{"compound": "orthorhombic InMn2Zr2", "space_group": "Cmmm, #65", "method": "r2SCAN meta-GGA", "volume [Å³/atom]": 20}
{"compound": "orthorhombic Ga2BaO4", "space_group": "Cmc2_1, #36", "method": "r2SCAN meta-GGA", "mean Bader charge (Ba) [e]": 1.64, "mean Bader charge (Ga) [e]": 1.91, "mean Bader charge (O) [e]": -1.36}